Simulation summary

At the rev-vdW-DF2 level, SnMoS2Se2 (space group P-3m1) shows an average volume per atom of 22 Å³ per atom.

At the HSE12s level, AgZn5 (space group P-62m) (remark: without LO-TO splitting) shows a top zone-centre optical mode of 206 cm-1.

At the mBEEF level, La5ScSb6 (space group C2/m) shows a density of states within about 0.4 eV of the Fermi energy of 0.132 states/eV per atom.

At the MGGAC level, ScCo2Ga2 (space group I4/mmm) (lattice parameters set to YCo2Ga2 values) shows a density of states within about 0.2 eV of the Fermi energy of 0.530 states/eV per atom.

According to optB88-vdW, Sc2IrNi2Pt (space group C2/m) has a density of states within about 0.4 eV of the Fermi energy of 0.880 states/eV per atom.

At the DFT-r2SCAN level, Ti4Ag3AuZn8 (space group I4/mmm) shows a density of states within about 0.4 eV of the Fermi energy of 0.866 states/eV per atom.

According to DFT-PBEsol, InGaZnO4 (space group R3m) (remark: doubtful) has a static relative permittivity of 11.

At the DFT-PBEsol level, Na2ThF6 (space group Immm) shows an average volume per atom of 14 Å³ per atom.

According to DFT-PBEsol, Ti3WN6 (space group Cmc21) has a calculated bandgap energy of 0.8 eV.

According to DFT-r2SCAN, C14H18Ag2Cl4As2 (space group C2/m) has a calculated bandgap energy of 0.0 eV.

At the DFT (LDA) level, CdZn3S3Te (space group R3m) shows a second-order elastic constant C13 of 42.24 GPa, a second-order elastic constant C33 of 111.5 GPa, a second-order elastic constant C44 of 22.06 GPa, a Voigt-Reuss-Hill Poisson ratio ν_VRH of 0.332, a longitudinal sound speed in the polycrystalline material of 4.523 km/s and an aggregate shear-wave velocity V_S of 2.269 km/s.

At the DFT-r2SCAN level, NpB2Ge (space group R-3m) (remark: doubtful: it includes the strain energy of another functional's geometry) shows a ΔH_f of 0.1 eV/atom.